{"compound": "one additional O atom incorporated in an amorphous W64B20N16 matrix", "system": "single cell, bottleneck of the minimum-barrier percolating pathway, d(W) = 1.97, 2.02, 2.05, 2.36 Å, no zero-point correction", "method": "PBEsol on rescaled r2SCAN geometries", "remark": "not checked against measurements; for H in metallic glasses such barriers are mostly above the measured ones; a learned potential made the glass", "overall activation barrier per atom for permeation from triplet O2 in the gas phase [eV]": 0.00, "E_a for diffusion [eV]": 2.44}
{"compound": "one additional Br atom incorporated in an amorphous Ti37Al27C36 matrix", "system": "in one cell, at the highest saddle of the easiest endless path, with nearby atoms Al 2.44, Al 2.53, Ti 2.55, Ti 2.56, Ti 2.86, Ti 3.25 Å away, without zero-point energy", "method": "r²SCAN", "remark": "not checked against measurements; the chain of hops may not join up in DFT; for H in metallic glasses such barriers are mostly above the measured ones; a learned potential made the glass", "E_a for permeation from Br2(g) per atom [eV]": 2.69}
{"compound": "one additional O atom incorporated in an amorphous Ru46W28N26 matrix", "system": "one simulation cell, top saddle of the lowest-energy percolating diffusion path, with W at 1.95 Å, Ru at 1.98 Å and Ru at 2.00 Å, ZPE neglected", "method": "PBEsol on rescaled r2SCAN geometries", "remark": "not checked against measurements; for H in metallic glasses such barriers are mostly above the measured ones; a learned potential made the glass", "overall activation barrier per atom for permeation from triplet O2 in the gas phase [eV]": -0.11}
{"compound": "one additional O atom incorporated in an amorphous Cu50Zr50 matrix", "system": "in one cell, at the highest saddle of the easiest endless path, with nearby atoms Zr 2.04, Zr 2.05, Zr 2.06, Cu 2.07 Å away, without zero-point energy", "method": "r²SCAN", "remark": "not checked against measurements; for H in metallic glasses such barriers are mostly above the measured ones; a learned potential made the glass", "overall activation barrier per atom for permeation from triplet O2 in the gas phase [eV]": -3.94, "E_a for diffusion [eV]": 1.91}
{"compound": "one additional C atom incorporated in an amorphous Ti42C17N41 matrix", "system": "averaged over cells, excluding ZPE", "method": "PBEsol on rescaled r2SCAN geometries", "remark": "not checked against measurements; an unconverged hop may be higher; the glass itself settled at a saddle, which makes this unsure; one hop may have a higher saddle; exchange with the host's own atoms wasn't searched, and may be easier; for H in metallic glasses such barriers are mostly above the measured ones; a learned potential made the glass", "apparent activation energy of permeation per atom, diamond reference [eV]": 3.18}
{"compound": "an extra Cl atom in amorphous Ta50N32O18", "system": "in one cell, at the highest saddle of the easiest endless path, with nearby atoms Ta 2.32, Ta 2.43, N 2.53, N 2.54, Ta 2.68, Ta 2.78 Å away, without zero-point energy", "method": "r²SCAN", "remark": "not checked against measurements; for H in metallic glasses such barriers are mostly above the measured ones; a learned potential made the glass", "E_a for permeation from Cl2(g) per atom [eV]": 2.70}
{"compound": "one additional N atom incorporated in an amorphous Ta50Si20N30 matrix", "system": "one simulation cell, top saddle of the lowest-energy percolating diffusion path, with Si at 1.76 Å, Ta at 2.04 Å and Ta at 2.13 Å, ZPE neglected", "method": "r²SCAN", "remark": "not checked against measurements; exchange with the host's own atoms wasn't searched, and may be easier; for H in metallic glasses such barriers are mostly above the measured ones; a learned potential made the glass", "E_a for permeation from N2(g) per atom [eV]": 0.63, "E_a for diffusion [eV]": 1.76}
{"compound": "one additional Ar atom incorporated in an amorphous Ru50Ta50 matrix", "system": "in one cell, at the highest saddle of the easiest endless path, with nearby atoms Ru 2.33, Ru 2.45, Ta 2.45, Ta 2.54, Ta 2.71, Ta 3.03 Å away, without zero-point energy", "method": "PBEsol on rescaled r2SCAN geometries", "remark": "not checked against measurements; the chain of hops may not join up in DFT; for H in metallic glasses such barriers are mostly above the measured ones; a learned potential made the glass", "apparent activation energy of Ar permeation per atom, gas-phase reference [eV]": 8.58, "E_a for diffusion [eV]": 2.55}
{"compound": "an extra N atom in amorphous Ir45Ta55", "system": "in one cell, at the highest saddle of the easiest endless path, with nearby atoms Ta 1.98, Ir 2.05, Ta 2.12, Ta 2.37 Å away, without zero-point energy", "method": "PBEsol on rescaled r2SCAN geometries", "remark": "not checked against measurements; for H in metallic glasses such barriers are mostly above the measured ones; a learned potential made the glass", "E_a for permeation from N2(g) per atom [eV]": 0.21, "E_a for diffusion [eV]": 3.41}
{"compound": "an extra S atom in amorphous Ti35Al15N50", "system": "in one cell, at the highest saddle of the easiest endless path, with nearby atoms Al 2.25, Al 2.33, Ti 2.34, Ti 2.58, Ti 2.79 Å away, without zero-point energy", "method": "RPBE on rescaled r2SCAN geometries", "remark": "not checked against measurements; one hop may have a higher saddle; for H in metallic glasses such barriers are mostly above the measured ones; a learned potential made the glass", "overall activation barrier per atom for permeation from triplet S2 in the gas phase [eV]": 1.16}